Calculated properties

* SrSn₃S₄ (Pm), N_S defect, Wyck. 1b, frac. coords. 0.82 0.5 0.46: hybrid DFT (HSE06) trap level E_t − E_v (0/-1) 0.00 eV, trap depth E_c − E_t (0/-1) 1.08 eV